Calculated properties

A copper substitutional on aluminum (CuAl) in amorphous AlHfO (atomic ratio Al:Hf:O = 25:12.5:62.5) was studied in HSE (remark: this method failed its lab check; a learned potential made the glass), where its CTL standard deviation across sites, (0/-1), relative to E_VBM equals 0.40 eV and its CTL standard deviation across sites, (-1/-2), relative to E_VBM equals 0.49 eV.
The nickel interstitial (Ni_i) in amorphous InO (atomic ratio In:O = 40:60) was studied in HSE (remark: this method failed its lab check; a learned potential made the glass; the carrier often lies away from the defect), where its CTL standard deviation across sites, (+4/+3), relative to E_VBM equals 0.66 eV and its CTL standard deviation across sites, (+4/+2), relative to E_VBM equals 0.29 eV.
Within HSE, the silver interstitial (Ag_i) in amorphous AlNO (atomic ratio Al:N:O = 42.9:14.3:42.9) (remark: this method failed its lab check in oxides; a learned potential made the glass; the carrier often lies away from the defect) is found to have a CTL standard deviation across sites, (+2/+1), relative to E_VBM of 0.31 eV.
Within HSE, the platinum interstitial (Pt_i) in amorphous TiO (atomic ratio Ti:O = 33.3:66.7) (remark: this method failed its lab check; a learned potential made the glass) is found to have a CTL standard deviation across sites, (+4/+3), relative to E_VBM of 0.51 eV and a CTL standard deviation across sites, (+4/+2), relative to E_VBM of 0.27 eV.